Simulation summary

bare, unpassivated (101) surface of the anatase polymorph of TiO2, surface O atom (bonded to 2 Ti, and to Hf of the adsorbate; level with the adsorbate-free surface's top heavy atom; one of 2 alike) beside the adsorbed product of the step HfCl4 → HfCl3* + Cl*, adsorption density 0.86 nm⁻² by r²SCAN+rVV10 (remark: the product may have lower forms) => shortest bond length O-Ti 1.90 Å, longest bond length O-Ti 1.97 Å, bond length O-Hf (to the adsorbate) 2.07 Å
TiN(111) slab capped by a complete O plane in place of the next N plane, with one O–H bond per three capping O atoms, surface O atom (bonded to 3 Ti; level with the adsorbate-free surface's top heavy atom) beside reacted O2 (turned into HO2 (with H from the slab, on Ti)), adsorption density 1.08 nm⁻² by r²SCAN+rVV10 (remark: an idealized termination; other products may be lower) => shortest bond length O-Ti 1.84 Å, longest bond length O-Ti 2.04 Å